self-consistent phonons (a learned potential corrected by r2SCAN, on DFT's structure as the potential relaxed it when warm) gives Zr$_{7}$RhInAl in P4/mmm (temperature: 300) a lowest static frequency in the superlattice at 300 K by SCPH in a potential corrected to r2SCAN of 20 cm⁻¹, a static frequency of the softest mode that doubles the cell at 300 K by SCPH in a potential corrected to r2SCAN of 20 cm⁻¹, a static frequency of the lowest optical mode at Γ at 300 K by SCPH in a potential corrected to r2SCAN of 44 cm⁻¹, an anharmonicity σ, with zero-point motion, at 300 K by SCPH in a potential corrected to r2SCAN of 0.17, a volume at 300 K by SCPH in a potential corrected to r2SCAN of 21.02 Å³ per atom and a vibrational free energy at 300 K by SCPH in a potential corrected to r2SCAN of -31.1 meV per atom.